PBEsol with the coupling to phonons predicts that Ti2B2N in R-3m has a Sommerfeld coefficient γ of 7.23 mJ/(mol K²).
PBEsol with the coupling to phonons predicts that Li2Ge in P-3m1 has a Sommerfeld coefficient γ of 2.25 mJ/(mol K²).